AlRe₄Mo₃ (Im3̄m, no. 229), (110) surface by PBEsol => surface energy 3.08 J m-2
NiIrSi (F-43m) by r2SCAN => magnetization M 0.00 Bohr magnetons per atom
MgAg₂GeTe₄ (Pc, no. 7) by r2SCAN+rVV10 => bulk modulus 43 GPa
CdHgMg₂Se₄ (I4̄2m, no. 121) by HSE06 => theoretical electronic band gap 1.98 eV